DFT results

- SRO in Imma, K replacing Sr, 1 in 6: MACE-MPA-0 (machine-learned potential) substitution energy 2.94 eV
- ZrNb2CN2 in C2/m, Sc replacing Zr, 1 in 5: r2SCAN substitution energy -0.58 eV
- CdZnS2 in P3m1, Br replacing S (next to 1 Cd and 3 Zn), 1 in 18: PBEsol substitution energy 1.26 eV
- cotunnite-type calcium hydride, Cu replacing Ca, 1 in 8: PBE substitution energy 3.14 eV
- Heusler LiAg2Sn, In replacing Sn, 1 in 8: PBE+rVV10L (remark: doubtful: it includes the strain energy of another functional's geometry) substitution energy 0.06 eV
- NbMo3S8 in Pmm2, Sb substituting for S (site 1 of 4), 1 in 16: PET-OMat-S (machine-learned potential) (remark: doubtful: it includes the strain energy of another functional's geometry) substitution energy 2.03 eV
- CsKHCl in P4mm, S replacing Cl, 1 in 8: PBEsol substitution energy 2.95 eV
- Hf3ZrMo2N6 in R3, Na replacing Zr, 1 in 4: PET-MAD-S 1.6 (machine-learned potential) substitution energy 1.45 eV
- CuPt-ordered In2AsSb, Sn replacing Sb, 1 in 7: PET-OMat-S (machine-learned potential) substitution energy 0.72 eV
- Al2SiO5 in Pnnm, Sn replacing Al (5-fold site), 1 in 8: PBE+D3(BJ) (remark: doubtful: it includes the strain energy of another functional's geometry) substitution energy 7.04 eV
- Hf5GaSn3 in P63/mcm, Ti replacing Hf (8-fold site), 1 in 20: r²SCAN+SOC (remark: doubtful: it includes the strain energy of another functional's geometry) substitution energy 0.03 eV
- In2Ga2AlP5 in Cm, Hf replacing In (site 1 of 2), 1 in 6: SevenNet-0 (machine-learned potential) substitution energy -0.57 eV